Calculated properties

| Formula | Space group | Theory | Remark | Mixing energy relative to ScGa<sub>3</sub>O<sub>6</sub> and ScAl<sub>3</sub>O<sub>6</sub> in the Cm structure [meV per atom] |
|---|---|---|---|---|
| ScAl2GaO6 | Cm | HSE03 | doubtful: it includes the strain energy of another functional's geometry | 14.68 |